Sb2S3 (space group C2/m), sheet, 2 layers by RPBE+D3 => calculated minimum direct band gap 1.057 eV [expt.: bulk Sb2S3 (Pnma): smallest direct gap 1.72 eV (single crystal, optical absorption)]